DFT results

SrNaHg2 (Fm-3m) by r2SCAN+SOC → calculated band gap 0.00 eV